| Formula | Symmetry | Theory | Lowest photon energy with direct absorption coefficient α_dir ≥ 1 μm⁻¹ [eV] | Calculated onset energy in excess of the band gap Eg [eV] | Lowest photon energy with direct absorption coefficient α_dir ≥ 10 μm⁻¹ [eV] | α_dir(589 nm) [per μm] | Ideal solar cell efficiency η (thickness L = 0.5 μm, direct absorption) [%] |
|---|---|---|---|---|---|---|---|
| V2PtBaO8 | No. 12 | r²SCAN shifted to the HSE06 gap | 3.47 | 0.17 | 4.00 | 0.00 | 1.3 |
| Mg14NiFeO16 | Pmmm | r²SCAN+U shifted to the HSE06 gap | 4.65 | 0.95 | 4.69 | 0.00 | 0.0 |
| MoLa2O6 | No. 14 | r²SCAN shifted to the HSE06 gap | 4.05 | 0.31 | 4.34 | 0.00 | 0.0 |
| Na4TeO5 | No. 2 | r²SCAN shifted to the HSE06 gap | 4.44 | 0.42 | 5.14 | 0.00 | 0.0 |
| SbSeO3F | No. 11 | r²SCAN+rVV10 shifted to the HSE06 gap | 4.98 | 0.16 | 5.14 | 0.00 | 0.0 |
| PdFr2F4 | No. 123 | r²SCAN shifted to the HSE06 gap | 6.60 | 2.44 | 6.78 | 0.00 | 0.0 |
| Zr4Li3F19 | No. 2 | r²SCAN shifted to the HSE06 gap | 8.47 | 0.36 | 8.92 | 0.00 | 0.0 |
| GeO2 | No. 119 | r²SCAN shifted to the HSE06 gap | 6.21 | 0.47 | 6.46 | 0.00 | 0.0 |
| CaCuAsO5H | No. 19 | r²SCAN shifted to the HSE06 gap | 4.10 | 0.10 | 4.28 | 0.00 | 0.0 |
| PdNi3Ca3O8 | No. 166 | r²SCAN+U shifted to the HSE06 gap | 3.52 | 0.62 | 4.05 | 0.00 | 1.3 |
| ZrV2O6 | Cm | r²SCAN+U shifted to the HSE06 gap | 2.81 | 0.07 | 4.81 | 0.00 | 6.3 |
| Rb2C2O4 | Pbam | r²SCAN shifted to the HSE06 gap | 6.32 | 1.63 | 6.52 | 0.00 | 0.0 |
| GaTlI4 | No. 14 | r²SCAN+rVV10 shifted to the HSE06 gap | 3.55 | 0.13 | 3.86 | 0.00 | 1.1 |
| TaLiNa2Se4 | No. 111 | r²SCAN+rVV10 shifted to the HSE06 gap | 3.69 | 0.20 | 3.71 | 0.00 | 0.6 |
| SnHfO3 | No. 148 | r²SCAN+rVV10 shifted to the HSE06 gap | 4.11 | 1.08 | 4.21 | 0.00 | 0.0 |
| FeAgGe2O6 | No. 15 | r²SCAN+U shifted to the HSE06 gap | 3.57 | 0.07 | 4.54 | 0.00 | 1.0 |
| beta-BiF3 | - | r²SCAN shifted to the HSE06 gap | 6.28 | 0.11 | 6.29 | 0.00 | 0.0 |
| TaZrBiO6 | No. 163 | r²SCAN shifted to the HSE06 gap | 4.10 | 0.59 | 4.66 | 0.00 | 0.0 |
| VZn2BiO6 | No. 2 | r²SCAN shifted to the HSE06 gap | 4.08 | 0.04 | 4.30 | 0.00 | 0.0 |
| Cd3VCl8 | R-3m | r²SCAN+U+rVV10 shifted to the HSE06 gap | 4.04 | 0.89 | 6.04 | 0.00 | 0.4 |
| Li10Zn4O9 | P42/nmc | r²SCAN shifted to the HSE06 gap | 4.16 | 0.03 | 4.81 | 0.00 | 0.0 |
| ScAg2YO4 | No. 164 | r²SCAN shifted to the HSE06 gap | 4.44 | 0.75 | 4.50 | 0.00 | 0.0 |
| Ga2PtBr8 | No. 12 | r²SCAN+rVV10 shifted to the HSE06 gap | 3.43 | 0.16 | 4.11 | 0.00 | 1.3 |
| TiNaRbBr6 | No. 149 | r²SCAN+rVV10 shifted to the HSE06 gap | 2.97 | 0.05 | 3.05 | 0.00 | 4.8 |